Relaxed structures from a DFT study of these cases:
- an O vacancy with added H near the interface of SiO2 on the polar faces of 4H-SiC (model 3)
- an O vacancy near the interface of SiO2 on the polar faces of 4H-SiC (model 3)

They can include metastable forms and reference structures, such as a clean host or a free molecule. Learned potentials proposed many of the starting structures, and made any amorphous part.

A periodic cell (C91H9O61Si119, charge +1), relaxed in r2SCAN:
280
Lattice="11.0972 0 0 -0.4268 11.089 0 -0.2774 0.1456 26.3739" pbc="T T T"
C 4.124 4.508 0.607
C 3.285 7.493 0.579
C 0.052 0.059 0.743
C 8.043 0.799 0.662
C 5.04 1.534 0.7
C 10.143 3.018 0.724
C 7.138 3.775 0.658
C 1.166 5.227 0.746
C 5.516 9.656 0.669
C 1.973 2.191 0.754
C 9.309 5.973 0.779
C 6.324 6.718 0.755
C 0.346 8.178 0.79
C 8.524 8.99 0.817
C 2.426 10.417 0.838
Si 3.728 2.76 1.237
Si 9.785 1.269 1.267
Si 6.749 2.037 1.303
Si 0.74 3.503 1.335
Si 8.857 4.247 1.305
Si 5.858 4.99 1.298
Si 2.875 5.749 1.267
Si 8.043 7.209 1.337
Si 5.024 7.949 1.291
Si 4.2 10.893 1.281
Si -0.093 6.46 1.362
Si 2.043 8.663 1.369
Si 10.244 9.452 1.403
Si 7.186 10.192 1.359
Si 1.638 0.549 1.617
C 9.75 1.277 3.199
C 6.749 2.024 3.198
C 3.744 2.763 3.17
C 0.768 3.498 3.232
C 8.874 4.237 3.209
C 5.879 4.981 3.194
C 2.904 5.733 3.182
C 8.038 7.216 3.228
C 5.03 7.943 3.195
C 7.186 10.165 3.237
C 4.19 10.89 3.2
C -0.078 6.459 3.251
C 2.061 8.666 3.261
C 10.198 9.427 3.284
C 1.636 0.544 3.411
Si 6.324 0.299 3.846
Si 8.462 2.509 3.834
Si 5.46 3.256 3.82
Si 2.481 4.001 3.829
Si 7.599 5.474 3.834
Si 4.606 6.216 3.83
Si 6.746 8.433 3.844
Si 3.366 1.048 3.885
Si 0.333 1.792 3.906
Si 10.586 4.735 3.857
Si 1.632 6.944 3.87
Si 9.748 7.695 3.877
Si 3.766 9.169 3.858
Si 0.79 9.886 3.943
Si 8.901 10.653 3.87
C 6.333 0.291 5.747
C 8.468 2.506 5.742
C 5.475 3.249 5.729
C 2.493 3.993 5.741
C 7.61 5.468 5.738
C 4.618 6.211 5.735
C 6.754 8.425 5.746
C 3.36 1.039 5.779
C 0.351 1.781 5.793
C 10.602 4.732 5.76
C 1.642 6.944 5.769
C 9.752 7.689 5.775
C 3.772 9.169 5.76
C 0.792 9.896 5.822
C 8.9 10.644 5.77
Si 1.643 0.547 6.409
Si 9.745 1.279 6.389
Si 6.758 2.015 6.359
Si 3.775 2.766 6.375
Si 0.789 3.506 6.39
Si 8.897 4.235 6.363
Si 5.899 4.977 6.353
Si 2.919 5.713 6.378
Si -0.063 6.456 6.391
Si 8.04 7.193 6.368
Si 5.049 7.931 6.371
Si 2.074 8.663 6.408
Si 10.175 9.41 6.413
Si 7.189 10.146 6.375
Si 4.205 10.888 6.386
C 5.904 4.973 8.247
C 1.646 0.543 8.314
C 9.759 1.271 8.277
C 6.766 2.005 8.255
C 3.775 2.759 8.268
C 0.801 3.498 8.291
C 8.913 4.232 8.257
C 2.921 5.709 8.279
C -0.049 6.459 8.291
C 8.053 7.19 8.258
C 5.054 7.925 8.266
C 2.077 8.664 8.303
C 10.184 9.41 8.312
C 7.199 10.136 8.274
C 4.205 10.882 8.277
Si 8.06 0.774 8.89
Si 5.05 1.525 8.887
Si 2.083 2.271 8.931
Si 10.191 2.989 8.896
Si 7.197 3.741 8.85
Si 4.197 4.476 8.896
Si 1.22 5.219 8.926
Si 9.338 5.966 8.887
Si 6.348 6.7 8.874
Si 3.352 7.427 8.917
Si 0.371 8.182 8.941
Si 8.48 8.902 8.92
Si 5.489 9.648 8.893
Si 2.503 10.389 8.919
Si -0.495 11.136 8.938
C 7.207 3.741 10.721
C 8.074 0.763 10.789
C 5.052 1.521 10.784
C 10.202 2.975 10.798
C 4.194 4.472 10.798
C 1.22 5.21 10.846
C 9.36 5.964 10.778
C 6.36 6.699 10.759
C 3.352 7.417 10.826
C 8.492 8.886 10.835
C 5.496 9.641 10.787
C 2.509 10.387 10.823
C 2.095 2.269 10.86
C 0.382 8.191 10.863
C -0.491 11.137 10.866
Si 6.78 2.013 11.318
Si 8.922 4.232 11.33
Si 5.92 4.973 11.327
Si 1.661 0.534 11.438
Si 8.065 7.141 11.442
Si 5.072 7.908 11.398
Si 7.209 10.123 11.408
Si 4.224 10.876 11.406
Si 9.749 1.284 11.483
Si 3.817 2.764 11.485
Si 0.788 3.482 11.46
Si 2.924 5.694 11.471
Si -0.044 6.462 11.461
Si 2.104 8.668 11.475
Si 10.18 9.409 11.499
C 6.79 1.989 13.135
C 8.954 4.237 13.153
C 5.903 4.979 13.151
C 1.683 0.531 13.335
C 5.081 7.88 13.278
C 7.204 10.105 13.289
C 4.253 10.869 13.299
C 0.773 3.477 13.421
C 2.921 5.686 13.415
C -0.014 6.471 13.371
C 8.071 7.096 13.376
C 2.14 8.682 13.407
C 10.179 9.426 13.444
C 3.849 2.768 13.493
C 9.733 1.301 13.552
Si 6.386 0.321 13.797
Si 3.436 0.998 13.936
Si 0.409 1.728 13.939
Si 8.341 2.661 13.934
Si 5.712 3.296 13.926
Si 10.547 4.766 13.902
Si 7.586 5.263 13.902
Si 4.679 6.144 13.875
Si 6.792 8.344 13.862
Si 2.485 3.966 14.046
Si 1.687 6.973 14.034
Si 9.759 7.658 14.013
Si 3.905 9.146 13.984
Si 0.826 9.892 13.968
Si 8.832 10.626 14.059
C 7.214 3.744 15.149
O 6.489 0.534 15.414
O 10.175 4.949 15.499
O 4.819 5.958 15.496
H 9.761 7.667 15.495
O 6.752 8.255 15.488
O 3.397 0.764 15.575
O 4.257 9.129 15.627
O 0.934 10.043 15.624
O 2.178 3.892 15.698
O 1.736 7.162 15.678
O 8.505 10.646 15.695
O 0.987 1.514 15.917
H 7.205 3.76 16.235
Si 2.087 0.202 16.328
Si 5.599 8.743 16.514
Si 7.146 11.101 16.494
Si 1.378 2.949 16.761
Si 10.472 4.918 17.078
Si 4.696 6.077 17.095
O -0.08 3.397 17.308
Si 1.815 6.792 17.254
O 6.333 9.95 17.315
O 7.925 1.238 17.468
O 5.272 7.533 17.527
O 0.625 5.784 17.556
O 3.171 5.998 17.572
O 5.452 4.846 17.786
H 2.269 2.589 17.857
O 2.02 11.039 17.854
O 9.273 5.522 17.973
O 1.676 7.947 18.383
Si 7.585 1.726 18.955
O 7.012 3.237 19.017
Si 5.668 4.122 19.213
Si 9.5 6.284 19.421
O 10.386 7.659 19.399
Si 2.326 10.677 19.428
O 6.481 0.756 19.645
O 4.408 3.18 19.613
Si 0.776 8.238 19.729
O 3.674 9.765 19.687
O 8.972 1.649 19.786
O 8.032 6.708 19.922
O 1.008 9.847 19.919
O 2.905 1.028 20.16
O 10.279 5.162 20.31
O 5.872 5.257 20.343
O 5.698 7.915 20.395
Si 6.636 6.633 20.736
Si 3.78 2.248 20.798
Si 4.604 9.035 20.849
O 1.199 7.584 21.16
Si 6.218 0.651 21.254
Si 9.021 1.688 21.4
O 5.436 10.207 21.608
O 4.987 1.61 21.662
O 2.88 3.143 21.779
Si 10.272 4.525 21.8
O 9.396 3.175 21.864
O 3.61 8.296 21.874
O 10.104 0.654 21.988
O 7.563 1.213 21.961
O 2.781 5.778 22.081
O 7.012 6.533 22.314
Si 2.375 7.339 22.262
O 0.639 4.269 22.412
Si 2.24 4.352 22.632
O 9.505 5.594 22.704
O 8.766 9.638 23.255
Si 8.138 6.06 23.377
Si 9.513 11.065 23.44
O 2.011 7.636 23.847
O -0.111 11.052 24.103
O 2.631 4.27 24.216
O 8.629 7.284 24.292
O 7.615 4.978 24.424
Si 8.067 8.761 24.423
O 9.03 0.833 24.453
O 6.461 8.661 24.517
O 7.18 2.46 24.646
O 5.204 4.054 24.618
O 4.085 6.412 24.744
O 3.972 9.118 24.663
O 5.947 11.139 24.661
Si 3.176 7.743 25.035
Si 3.885 4.833 25.11
Si 7.597 1.013 25.181
Si 6.712 3.884 25.175
Si 5.385 9.702 25.185
Si 0.84 0.403 25.559
O 1.384 1.975 25.706
O 8.571 9.436 25.793
O 1.76 10.553 25.785
H 4.765 1.663 25.975
H 9.905 3.183 25.999
H 0.838 5.363 26.021
H 6.069 6.861 26.033
H 9.065 6.137 26.061
H 0.069 8.335 26.066

A periodic cell (C91H9O61Si119, charge +1), relaxed in r2SCAN:
280
Lattice="11.0972 0 0 -0.4268 11.089 0 -0.2774 0.1456 26.3739" pbc="T T T"
C 4.125 4.501 0.598
C 3.274 7.49 0.582
C 0.04 0.059 0.741
C 8.033 0.793 0.663
C 5.032 1.532 0.692
C 1.961 2.191 0.746
C 10.131 3.019 0.722
C 7.139 3.771 0.666
C 1.156 5.228 0.738
C 5.508 9.651 0.667
C 9.299 5.974 0.786
C 6.314 6.715 0.753
C 0.335 8.18 0.785
C 8.511 8.988 0.816
C 2.417 10.417 0.835
Si 3.718 2.758 1.228
Si 9.773 1.27 1.265
Si 6.74 2.034 1.3
Si 0.728 3.504 1.328
Si 8.852 4.249 1.313
Si 5.853 4.987 1.295
Si 2.868 5.745 1.257
Si 8.031 7.21 1.337
Si 5.013 7.947 1.292
Si 4.191 10.892 1.274
Si -0.103 6.464 1.359
Si 2.03 8.665 1.366
Si 10.231 9.454 1.399
Si 7.174 10.19 1.36
Si 1.626 0.551 1.613
C 9.732 1.284 3.195
C 6.731 2.03 3.193
C 3.726 2.768 3.161
C 0.75 3.506 3.224
C 8.858 4.244 3.21
C 5.863 4.987 3.188
C 2.888 5.737 3.172
C -0.094 6.467 3.246
C 8.019 7.224 3.225
C 5.013 7.949 3.192
C 7.168 10.171 3.235
C 4.173 10.896 3.193
C 2.043 8.674 3.256
C 10.179 9.434 3.279
C 1.617 0.551 3.405
Si 6.304 0.307 3.842
Si 8.443 2.517 3.83
Si 5.441 3.263 3.812
Si 2.462 4.008 3.82
Si 7.581 5.483 3.83
Si 4.588 6.223 3.823
Si 6.727 8.441 3.841
Si 3.348 1.056 3.879
Si 0.314 1.801 3.9
Si 10.569 4.744 3.852
Si 1.614 6.952 3.863
Si 9.729 7.705 3.872
Si 3.747 9.177 3.853
Si 0.771 9.895 3.938
Si 8.882 10.661 3.866
C 6.306 0.304 5.741
C 8.442 2.521 5.735
C 5.449 3.264 5.719
C 2.468 4.009 5.731
C 7.584 5.484 5.731
C 4.593 6.226 5.725
C 6.728 8.439 5.74
C 3.334 1.054 5.771
C 0.325 1.796 5.785
C 10.578 4.748 5.752
C 1.617 6.961 5.761
C 9.725 7.706 5.767
C 3.746 9.184 5.753
C 0.766 9.911 5.816
C 8.873 10.658 5.764
Si 6.731 2.03 6.349
Si 5.873 4.993 6.343
Si 1.616 0.562 6.402
Si 9.718 1.294 6.382
Si 3.748 2.782 6.364
Si 0.763 3.523 6.38
Si 8.87 4.252 6.352
Si 2.894 5.731 6.367
Si -0.09 6.475 6.381
Si 8.013 7.211 6.361
Si 5.021 7.947 6.365
Si 2.048 8.68 6.403
Si 10.148 9.427 6.407
Si 7.162 10.161 6.369
Si 4.177 10.903 6.38
C 6.731 2.026 8.241
C 8.88 4.257 8.242
C 5.871 4.996 8.236
C 8.02 7.215 8.25
C 1.611 0.565 8.305
C 9.724 1.292 8.267
C 3.742 2.781 8.255
C 0.769 3.523 8.278
C 2.891 5.735 8.264
C -0.084 6.487 8.278
C 5.019 7.947 8.26
C 2.043 8.688 8.298
C 10.15 9.435 8.305
C 7.164 10.156 8.267
C 4.169 10.903 8.271
Si 7.163 3.762 8.833
Si 10.995 0.073 8.936
Si 8.022 0.795 8.877
Si 5.014 1.546 8.873
Si 2.048 2.293 8.918
Si 10.154 3.013 8.879
Si 4.162 4.5 8.88
Si 1.188 5.251 8.904
Si 9.303 5.991 8.874
Si 6.315 6.724 8.863
Si 3.316 7.452 8.911
Si 0.336 8.211 8.934
Si 8.448 8.927 8.918
Si 5.453 9.671 8.887
Si 2.464 10.415 8.921
C 7.167 3.764 10.7
C 6.323 6.729 10.747
C 8.024 0.788 10.768
C 5.007 1.545 10.767
C 2.052 2.302 10.84
C 10.157 3.006 10.773
C 4.153 4.502 10.782
C 1.183 5.256 10.812
C 9.319 5.997 10.763
C 3.309 7.45 10.827
C 8.458 8.919 10.838
C 5.451 9.668 10.781
C 2.46 10.421 10.828
C -0.108 0.084 10.862
C 0.341 8.23 10.856
Si 6.734 2.036 11.299
Si 8.88 4.262 11.305
Si 5.885 4.998 11.299
Si 0.746 3.53 11.41
Si 2.882 5.724 11.449
Si -0.085 6.502 11.437
Si 8.026 7.175 11.435
Si 5.033 7.936 11.388
Si 7.164 10.152 11.402
Si 4.177 10.905 11.402
Si 1.609 0.576 11.455
Si 9.691 1.315 11.47
Si 3.773 2.789 11.455
Si 2.054 8.704 11.484
Si 10.149 9.451 11.509
C 6.729 2.014 13.116
C 8.906 4.271 13.128
C 5.868 5.002 13.116
C 0.723 3.557 13.316
C -0.064 6.522 13.342
C 5.035 7.905 13.267
C 7.151 10.13 13.284
C 4.196 10.901 13.297
C 1.618 0.6 13.353
C 2.881 5.713 13.435
C 8.028 7.131 13.373
C 2.084 8.719 13.429
C 9.645 1.337 13.47
C 3.805 2.795 13.465
C 10.152 9.478 13.471
Si 6.333 0.349 13.794
Si 10.506 4.817 13.845
Si 3.367 1.032 13.941
Si 8.287 2.686 13.892
Si 5.668 3.327 13.899
Si 2.426 3.966 13.934
Si 7.544 5.293 13.882
Si 4.66 6.164 13.851
Si 6.742 8.371 13.863
Si 0.294 1.834 13.958
Si 1.624 7.003 14.03
Si 9.717 7.705 14.009
Si 3.852 9.173 13.966
Si 0.803 9.977 14.038
Si 8.784 10.669 14.036
C 7.174 3.769 15.124
O 6.452 0.558 15.414
O 10.189 4.973 15.459
O 4.906 5.934 15.46
H 9.723 7.678 15.491
O 6.669 8.253 15.491
O 3.37 0.871 15.576
O 4.186 9.15 15.607
O 2.007 3.636 15.706
O 1.629 7.099 15.691
O 1 10.154 15.686
O 8.462 10.661 15.675
Si 0.692 2.407 16.218
H 7.172 3.771 16.21
H 2.505 4.118 16.406
Si 5.505 8.746 16.508
Si 7.1 11.086 16.485
Si 2.334 0.106 16.56
Si 10.433 4.794 17.036
Si 4.718 6.024 17.05
O 1.378 1.301 17.154
O 10.738 3.194 17.165
Si 1.8 6.591 17.219
O 3.154 5.702 17.322
O 6.264 9.941 17.301
O 7.922 1.181 17.489
O 0.684 5.497 17.537
O 5.111 7.528 17.509
O 5.501 4.86 17.819
O 2.666 10.567 17.812
O 9.315 5.464 17.983
O 1.806 7.665 18.416
Si 7.602 1.659 18.981
O 7.02 3.166 19.005
Si 5.703 4.074 19.224
Si 9.598 6.194 19.438
O 10.502 7.556 19.394
Si 2.559 10.495 19.429
O 4.439 3.131 19.608
O 6.531 0.663 19.692
Si 0.902 8.118 19.713
O 8.992 1.631 19.808
O 1.155 9.729 19.785
O 3.83 9.591 19.881
O 8.144 6.606 19.981
O 3.019 0.902 20.068
O 10.381 5.076 20.325
O 5.943 5.179 20.373
O 5.863 7.836 20.484
Si 3.821 2.145 20.761
Si 6.75 6.52 20.792
Si 4.767 8.906 21.02
O 1.335 7.555 21.171
Si 6.27 0.572 21.304
Si 9.039 1.678 21.421
O 5.006 1.507 21.661
O 2.903 3.024 21.748
O 5.57 10.127 21.736
Si 10.342 4.468 21.83
O 9.393 3.168 21.895
O 10.121 0.64 22.002
O 7.587 1.209 21.994
O 3.79 8.112 22.018
O 2.805 5.67 22.093
Si 2.461 7.242 22.303
O 0.689 4.134 22.443
O 7.102 6.389 22.367
Si 2.293 4.231 22.632
O 9.643 5.59 22.734
O 8.745 9.626 23.257
Si 8.26 5.998 23.422
Si 9.505 11.046 23.45
O 2.012 7.585 23.855
O -0.12 11.02 24.111
O 2.714 4.169 24.209
O 8.664 7.271 24.309
Si 8.059 8.736 24.423
O 9.031 0.829 24.459
O 7.793 4.891 24.473
O 6.452 8.615 24.519
O 5.291 4.146 24.598
O 7.136 2.426 24.656
O 4.072 6.404 24.747
O 3.961 9.108 24.672
O 5.962 11.101 24.654
Si 3.167 7.732 25.047
Si 3.922 4.821 25.104
Si 7.593 0.99 25.184
Si 6.768 3.878 25.186
Si 5.384 9.674 25.185
Si 0.828 0.396 25.56
O 1.367 1.971 25.699
O 8.545 9.437 25.789
O 1.752 10.552 25.783
H 4.761 1.661 25.967
H 9.888 3.189 25.997
H 0.824 5.368 26.012
H 6.056 6.86 26.031
H 9.056 6.135 26.071
H 0.056 8.339 26.061

A periodic cell (C91H9O61Si119, charge +1), relaxed in r2SCAN:
280
Lattice="11.0972 0 0 -0.4268 11.089 0 -0.2774 0.1456 26.3739" pbc="T T T"
C 4.122 4.501 0.6
C 3.269 7.49 0.582
C 0.035 0.058 0.74
C 8.028 0.792 0.663
C 5.027 1.531 0.691
C 1.957 2.189 0.744
C 10.127 3.018 0.72
C 7.135 3.77 0.666
C 1.152 5.226 0.737
C 5.504 9.649 0.667
C 9.295 5.973 0.785
C 6.309 6.714 0.752
C 0.33 8.179 0.784
C 8.506 8.987 0.814
C 2.413 10.416 0.834
Si 3.714 2.757 1.227
Si 9.769 1.269 1.264
Si 6.736 2.033 1.299
Si 0.724 3.503 1.326
Si 8.847 4.248 1.311
Si 5.849 4.986 1.295
Si 2.863 5.744 1.257
Si 8.027 7.209 1.335
Si 5.009 7.946 1.291
Si 4.186 10.89 1.273
Si -0.107 6.462 1.359
Si 2.026 8.664 1.366
Si 10.226 9.452 1.398
Si 7.17 10.189 1.359
Si 1.622 0.55 1.612
C 9.728 1.282 3.193
C 6.727 2.028 3.192
C 3.722 2.767 3.16
C 0.746 3.504 3.223
C 8.854 4.242 3.209
C 5.859 4.986 3.188
C 2.884 5.736 3.172
C -0.098 6.465 3.245
C 8.015 7.222 3.224
C 5.008 7.947 3.191
C 7.163 10.169 3.234
C 4.168 10.895 3.192
C 2.038 8.672 3.256
C 10.175 9.432 3.278
C 1.613 0.55 3.405
Si 6.3 0.305 3.84
Si 8.439 2.515 3.828
Si 5.437 3.261 3.812
Si 2.458 4.006 3.82
Si 7.576 5.481 3.829
Si 4.584 6.221 3.822
Si 6.722 8.439 3.839
Si 3.344 1.054 3.878
Si 0.31 1.799 3.898
Si 10.565 4.742 3.851
Si 1.61 6.95 3.862
Si 9.725 7.703 3.87
Si 3.743 9.175 3.852
Si 0.767 9.893 3.937
Si 8.878 10.659 3.864
C 6.302 0.302 5.739
C 8.438 2.518 5.733
C 5.444 3.262 5.719
C 2.464 4.006 5.73
C 7.579 5.482 5.73
C 4.589 6.224 5.724
C 6.723 8.437 5.739
C 3.33 1.052 5.77
C 0.322 1.794 5.784
C 10.574 4.745 5.751
C 1.614 6.958 5.76
C 9.721 7.703 5.766
C 3.742 9.181 5.753
C 0.762 9.908 5.815
C 8.87 10.656 5.761
Si 6.726 2.028 6.347
Si 5.867 4.991 6.342
Si 1.612 0.56 6.4
Si 9.714 1.292 6.379
Si 3.743 2.78 6.365
Si 0.76 3.52 6.38
Si 8.865 4.249 6.351
Si 2.89 5.727 6.366
Si -0.094 6.471 6.379
Si 8.009 7.208 6.359
Si 5.017 7.944 6.363
Si 2.045 8.677 6.401
Si 10.144 9.424 6.404
Si 7.158 10.158 6.366
Si 4.173 10.901 6.378
C 6.726 2.024 8.238
C 8.874 4.254 8.239
C 5.865 4.993 8.236
C 8.016 7.211 8.248
C 1.608 0.562 8.304
C 9.72 1.289 8.263
C 3.737 2.779 8.256
C 0.765 3.52 8.278
C 2.887 5.731 8.263
C -0.087 6.483 8.275
C 5.015 7.943 8.259
C 2.041 8.684 8.298
C 10.147 9.432 8.303
C 7.16 10.153 8.263
C 4.166 10.9 8.269
Si 7.158 3.76 8.832
Si 10.991 0.071 8.932
Si 8.017 0.793 8.872
Si 5.01 1.544 8.873
Si 2.044 2.29 8.92
Si 10.149 3.01 8.876
Si 4.156 4.497 8.885
Si 1.186 5.248 8.905
Si 9.3 5.987 8.871
Si 6.311 6.72 8.863
Si 3.313 7.444 8.911
Si 0.333 8.206 8.929
Si 8.444 8.924 8.911
Si 5.449 9.667 8.883
Si 2.461 10.412 8.916
C 7.16 3.764 10.7
C 6.32 6.724 10.747
C 8.02 0.786 10.761
C 5.002 1.543 10.764
C 2.047 2.297 10.844
C 10.15 3.004 10.764
C 4.146 4.498 10.789
C 1.18 5.253 10.811
C 9.317 5.994 10.761
C 3.308 7.439 10.829
C 8.453 8.915 10.832
C 5.449 9.662 10.776
C 2.457 10.418 10.826
C -0.111 0.082 10.862
C 0.339 8.226 10.852
Si 6.729 2.035 11.293
Si 8.875 4.257 11.304
Si 5.877 4.995 11.306
Si 0.737 3.529 11.413
Si -0.086 6.495 11.435
Si 8.024 7.168 11.43
Si 5.031 7.93 11.388
Si 7.162 10.153 11.392
Si 4.179 10.902 11.394
Si 1.606 0.576 11.453
Si 9.684 1.317 11.467
Si 3.767 2.787 11.47
Si 2.873 5.713 11.474
Si 2.059 8.695 11.462
Si 10.143 9.447 11.487
C 6.724 2.015 13.109
C 8.898 4.271 13.126
C 5.857 5.001 13.125
C 0.709 3.554 13.288
C -0.065 6.519 13.346
C 5.037 7.897 13.267
C 7.153 10.129 13.273
C 4.202 10.894 13.289
C 1.618 0.597 13.379
C 8.027 7.127 13.366
C 2.094 8.712 13.416
C 9.636 1.335 13.453
C 3.797 2.792 13.461
C 2.869 5.697 13.467
C 10.147 9.473 13.466
Si 6.339 0.351 13.784
Si 10.505 4.803 13.844
Si 3.386 1.035 13.928
Si 8.281 2.684 13.887
Si 5.655 3.321 13.901
Si 7.536 5.285 13.885
Si 4.647 6.156 13.872
Si 6.746 8.372 13.851
Si 0.802 9.963 13.914
Si 0.27 1.854 13.98
Si 2.391 3.931 14.039
Si 1.625 6.993 14.031
Si 9.712 7.692 14.003
Si 3.872 9.17 13.963
Si 8.777 10.681 14.026
C 7.167 3.761 15.123
O 6.459 0.562 15.402
O 10.181 4.984 15.455
O 4.901 5.961 15.479
H 9.723 7.691 15.487
O 6.698 8.281 15.477
O 3.43 0.821 15.565
O 4.197 9.137 15.613
O 2.018 3.59 15.656
O 1.613 7.243 15.712
O 1.112 10.037 15.74
O 8.472 10.674 15.668
H 1.276 9.116 16.056
Si 0.816 2.526 16.162
H 7.167 3.762 16.209
Si 5.541 8.753 16.508
Si 7.11 11.107 16.479
Si 2.427 0.188 16.624
Si 10.46 4.796 17.031
O 1.376 1.298 17.086
Si 4.733 6.053 17.074
O -0.284 3.216 17.153
Si 1.803 6.635 17.233
O 6.279 9.962 17.296
O 3.186 5.875 17.427
O 7.917 1.203 17.485
O 0.676 5.565 17.523
O 5.214 7.54 17.523
O 5.496 4.86 17.821
O 2.678 10.572 17.861
O 9.33 5.449 17.986
O 1.709 7.787 18.363
Si 7.597 1.668 18.983
O 7.013 3.172 19.022
Si 5.689 4.077 19.226
Si 9.59 6.182 19.439
O 10.467 7.568 19.432
Si 2.542 10.501 19.491
O 4.434 3.125 19.617
O 6.529 0.665 19.693
Si 0.862 8.151 19.722
O 8.988 1.63 19.808
O 1.12 9.766 19.823
O 3.803 9.582 19.922
O 8.128 6.576 19.975
O 3.008 0.912 20.099
O 10.387 5.078 20.333
O 5.914 5.18 20.382
O 5.864 7.838 20.494
Si 3.823 2.156 20.78
Si 6.739 6.51 20.794
Si 4.769 8.899 21.042
O 1.352 7.568 21.154
Si 6.271 0.573 21.306
Si 9.038 1.679 21.42
O 5.007 1.506 21.671
O 5.571 10.128 21.742
O 2.908 3.028 21.77
Si 10.339 4.466 21.834
O 9.385 3.17 21.896
O 10.121 0.642 22.002
O 7.588 1.207 21.997
O 3.8 8.099 22.042
O 2.786 5.671 22.099
Si 2.458 7.244 22.306
O 7.099 6.381 22.368
O 0.681 4.123 22.454
Si 2.283 4.232 22.645
O 9.643 5.59 22.739
O 8.738 9.627 23.255
Si 8.256 5.995 23.423
Si 9.5 11.047 23.449
O 2.001 7.591 23.855
O -0.126 11.016 24.111
O 2.704 4.175 24.221
O 8.657 7.271 24.308
Si 8.051 8.736 24.421
O 9.026 0.831 24.459
O 7.793 4.888 24.475
O 6.444 8.614 24.516
O 5.286 4.152 24.598
O 7.126 2.424 24.656
O 4.064 6.407 24.747
O 3.953 9.112 24.674
O 5.957 11.099 24.654
Si 3.159 7.735 25.047
Si 3.918 4.825 25.108
Si 7.587 0.99 25.183
Si 6.763 3.878 25.186
Si 5.379 9.673 25.185
Si 0.823 0.394 25.559
O 1.363 1.969 25.698
O 8.538 9.437 25.787
O 1.746 10.549 25.783
H 4.756 1.66 25.966
H 9.883 3.188 25.995
H 0.82 5.367 26.012
H 6.051 6.859 26.03
H 9.053 6.134 26.07
H 0.052 8.337 26.06
